{"compound": "Hg2Zn3S2Te3", "space_group": "R3m", "system": "+0.5% biaxial strain in the (10-10) plane", "method": "PET-OMat-S (machine-learned potential)", "volume [Å³/atom]": 28.6}
{"compound": "LaYSb₂B₂N₂", "space_group": "P4mm", "method": "r2SCAN", "volume [Å³/atom]": 19.1}
{"compound": "RbKMgH₄", "space_group": "I4mm", "method": "HSE06+BSE", "binding energy of the lowest direct exciton [eV]": 0.625, "energy of the lowest bright exciton [eV]": 4.197, "refractive index at 589 nm with excitons": 2.038}
{"compound": "Li₂CdSnBr₆", "space_group": "R3", "method": "r2SCAN", "hole mass (harmonic mean over directions) [m_e]": 2.038, "shear modulus (Hill average) [GPa]": 9.91, "Young's modulus (Hill average) [GPa]": 26.33, "elastic constant C11 [GPa]": 39.73, "elastic constant C12 [GPa]": 20.06}
{"compound": "GaAl₂BN₄", "space_group": "I-4", "system": "-1% biaxial strain in the (001) plane", "method": "PBEsol on HSE06 bands + spin-orbit coupling", "electron mobility at 300 K (mean over directions) [cm²/(V s)]": 507.0, "electron mobility at 300 K (in the strained plane, on average) [cm²/(V s)]": 570.6, "electron mobility at 300 K (normal to the strained plane) [cm²/(V s)]": 379.6, "hole mobility at 300 K (mean over directions) [cm²/(V s)]": 81.22, "hole mobility at 300 K (in the strained plane, on average) [cm²/(V s)]": 82.09, "hole mobility at 300 K (normal to the strained plane) [cm²/(V s)]": 79.47}
{"compound": "AlBN₂", "space_group": "R3m", "method": "B1WC", "computed smallest direct gap [eV]": 5.278}
{"compound": "SnSi₂Ge₃", "space_group": "I-4m2", "method": "PBEsol", "formation energy [eV/atom]": 0.07}
{"compound": "Cd2ZnSe3", "space_group": "I-4m2", "system": "at 3 GPa", "method": "PBEsol", "volume [Å³/atom]": 25.0}
{"compound": "Co₄Al₂InGe", "space_group": "Pmmm", "method": "HSE06", "remark": "doubtful", "volume [Å³/atom]": 12.6}
{"compound": "Cu₂GeS₃", "space_group": "Imm2", "system": "+2.4% uniaxial strain along [001]", "method": "r2SCAN", "energy relative to the unstrained cell [meV/atom]": 1.880, "uniaxial stress, positive in tension [GPa]": 1.427}
{"compound": "RbKAuAs", "space_group": "P21/m", "method": "PBEsol", "lowest optical phonon at the zone centre (negative if imaginary) [cm⁻¹]": 44.29}
{"compound": "CTe2", "space_group": "Ibam", "method": "HSE06+D3(BJ)", "remark": "without LO-TO splitting", "highest zone-center phonon frequency [cm-1]": 1048}
{"compound": "ScAl₃N₄", "space_group": "R3m", "system": "+1.5% biaxial strain in the (0001) plane", "method": "PBEsol", "energy relative to the unstrained cell [meV/atom]": 6.227, "mean in-plane stress, positive in tension [GPa]": 5.705}
{"compound": "TaWRu₄Pt₂", "space_group": "I4/mmm", "method": "r2SCAN", "density [g/cm³]": 16.54, "mean distance to the nearest neighbour [Å]": 2.729, "lattice constant a [Å]": 5.524, "lattice constant c [Å]": 7.627, "mean distance from the W site to its 12 nearest neighbours [Å]": 2.740}
{"compound": "KAg₂SbSe₄", "space_group": "I-42m", "system": "-1% biaxial strain in the (100) plane", "method": "HISS", "computed smallest direct gap [eV]": 2.169, "energy relative to the unstrained cell [meV/atom]": 0.473, "mean in-plane stress, positive in tension [GPa]": -0.259}
{"compound": "V₆PtMg", "space_group": "Pm-3", "method": "MACE-MPA-0 (machine-learned potential)", "formation energy [eV/atom]": -0.01}
{"compound": "La₂O₂Se", "space_group": "P-3m1", "method": "PET-OMat-S (machine-learned potential)", "mean lattice thermal conductivity at 300 K [W/(m K)]": 7.390, "lattice thermal conductivity across the c axis at 300 K [W/(m K)]": 7.960, "lattice thermal conductivity along the c axis at 300 K [W/(m K)]": 6.249, "mean lattice thermal conductivity at 300 K with a single isotope of each element [W/(m K)]": 7.502}
{"compound": "TiNb₂Si₂C₅", "space_group": "R3m", "system": "on the lattice of HfNb2Si2C5", "method": "PET-OMat-S (machine-learned potential)", "remark": "without LO-TO splitting", "highest zone-center phonon frequency [cm-1]": 722}
{"compound": "Sc2TiC2", "space_group": "C2/c", "method": "optB88-vdW", "remark": "doubtful: it includes the strain energy of another functional's geometry", "formation energy [eV/atom]": -0.73}
{"compound": "MnCo₂Zn₄", "space_group": "R-3m", "method": "r2SCAN", "density of states within about 0.2 eV of the Fermi level [states/eV per atom]": 0.409, "spin polarisation near the Fermi level [%]": -17.40, "largest spin moment on one atom [μB]": 3.582}
{"compound": "CdMg2ZnSeTe3", "space_group": "Amm2", "method": "HSE06", "bulk modulus [GPa]": 41}
{"compound": "Zn2Hg2Se3Te", "space_group": "P3m1", "system": "on the lattice of Cd2Hg2Se3Te", "method": "r2SCAN", "remark": "without LO-TO splitting", "highest zone-center phonon frequency [cm-1]": 190}
{"compound": "In₂Al₂PSb₃", "space_group": "P-4m2", "method": "HSE06", "computed smallest direct gap [eV]": 1.081, "hole mass (harmonic mean over directions) [m_e]": 0.164, "shear modulus (Hill average) [GPa]": 30.64, "Young's modulus (Hill average) [GPa]": 77.64, "elastic constant C11 [GPa]": 102.3, "elastic constant C12 [GPa]": 22.79}
{"compound": "Ag2TlGaO4", "space_group": "P-3m1", "method": "PBEsol", "bulk modulus [GPa]": 124}